Computed values

crystal	space group	functional	5p orbital population per In atom (occupied states)	occupied In 5p band center relative to the valence band maximum [eV]	3p orbital population per P atom (occupied states)	occupied P 3p band center relative to the valence band maximum [eV]	2p orbital population per O atom (occupied states)	occupied O 2p band center relative to the valence band maximum [eV]
N2H9InP2O8	Fdd2, No. 43	r2SCAN	0.8	-4.56	1.1	-4.66	5.0	-2.44